[DFT-HSE06] orthorhombic Co4 Ge1 Si1 (Imma) (remark: doubtful): volume = 13 Å³ per atom
[PET-MAD-S 1.6+D3(BJ) (machine-learned potential)] monoclinic Ge3 S5 Se1 (Cm): volume = 20 Å³ per atom